First-principles data

crystal, space group, case, functional, lowest optical phonon frequency at Γ (imaginary shown as negative) [cm⁻¹]
delta-TiH2, Fm-3m, -, PET-OMAD-S (machine-learned potential), 1183
Mg₃Sb₂ (magnesium antimonide), "P3̄m1, #164", -1.5% uniaxial strain along [11-20], r²SCAN, 77.04